First-principles data

- Be on amorphous HfSiO4: r2SCAN (remark: a learned potential made the glass; this method failed a lab check: effective work function on HfO₂) effective metal work function 3.92 eV
- AlY on amorphous HfO2: r2SCAN (remark: a learned potential made the glass; this method failed a lab check: effective work function on HfO₂) effective metal work function 3.37 eV
- Ir/amorphous ZrO$_{2}$ gate stack: r2SCAN (remark: a learned potential made the glass; this method failed a lab check: effective work function on HfO₂) effective metal work function 4.80 eV
- Al$_{3}$Tl/amorphous SiO$_{2}$ gate stack: r2SCAN (remark: a learned potential made the glass) effective metal work function 3.84 eV, workfunction of the detached gate metal 3.87 eV, ideal work of separation with unrelaxed surfaces 0.328 J/m²